compound & space group & functional & remark & energy relative to the composition-weighted average of Hg$_{3}$SSe$_{2}$ and Hg$_{3}$TeSe$_{2}$ in their Cmc21 forms [meV/atom] \\
\hline
monoclinic Hg6TeSSe4 & Cm & WC & doubtful: it includes the strain energy of another functional's geometry & 4.508 \\